[DFT-HSE06] wurtzite GaN with Mg on 8.33% of the cation sites and Ti on 8.33% of the cation sites, stress-free, one quasi-random Ga40Mg4Ti4N48 cell (remark: not checked against measurements): longitudinal sound velocity v_33^D = 7.89 km/s